[r²SCAN] [11̄00](112̄6) STGB of hcp Hf (remark: not checked against measurements; a lower structure may exist): work of separation per unit area = 3.47 J m⁻²